DFT results

With HSE06, we obtain for LaAuGa2 in R-3m a density of states within about 0.2 eV of the Fermi energy of 0.381 states/eV per atom and an average electron speed at the Fermi level of 6.950 10⁵ m/s.